{"compound": "Li2BaCaAs2", "space_group": "P-3m1", "method": "DFT (r2SCAN)", "E_above_hull [meV/atom]": 4, "cohesive energy [eV/atom]": 3.37, "mass density [g/cm^3]": 4.00}